Formula, Symmetry, System, Theory, Result
CsO6W2, Cmmm, -, r²SCAN, volume 15.2 Å³ per atom
ScAl3SiC4, P3m1, -, HSE, calculated band gap 1.45 eV
FeRh2Sc, Fm-3m, -, r²SCAN, shear modulus 75 GPa; Young's modulus 197 GPa
Ho3Ga5, Cmcm, (112) surface, r²SCAN, work function 3.77 eV
BaF5Tl, R-3, -, HSE, calculated least direct gap 4.32 eV
Bi9Sn8Te9, C2/m, -, r²SCAN+rVV10, formation energy -0.16 eV per atom
Rb4Ag33, P-3, -, r²SCAN+rVV10, mean surface energy of the equilibrium shape 0.29 J/m²; share of the equilibrium shape on its main form of face 77 %; flatness of the equilibrium shape 5.86; elongation of the equilibrium shape 1; sphericity of the equilibrium shape 0.57; formation energy of a 5 nm particle 0.122 eV per atom
O1-CoO2, P-3m1, -, r²SCAN+U+rVV10, bulk modulus 78 GPa